ordered Hf0.5Zr0.5O2 (Pc), Y-H pair (Y_Zr–H_i), polar orthorhombic phase, Hf and Zr in alternate (001) planes, charge +1, spin 1/2, about C1 symmetry, nucleus: Zr with 7 O at 2.07 to 2.20 Å and 1 H at 2.43 Å, 3.2 Å from the atom with the most spin by r2SCAN on HSE06 geometries (remark: a lower, rearranged state exists; the isotropic part lacks core polarization; in a test radical the isotropic part was over 25% off the all-electron value) → ⁹¹Zr anisotropic hyperfine coupling constant b (A∥ = a + 2b) -0.23 MHz
monoclinic ZrO2 (P21/c), Hf on Zr's site next to Nb on Zr's site, charge -1, spin 1, about C1 symmetry, nucleus: Zr with 7 O at 2.07 to 2.26 Å, 3.43 Å from the atom with the most spin by r2SCAN on HSE06 geometries (remark: hardly checked against measurements for such a metal; the isotropic part lacks core polarization; in a test radical the isotropic part was over 25% off the all-electron value) → ⁹¹Zr anisotropic hyperfine coupling constant b (A∥ = a + 2b) 0.21 MHz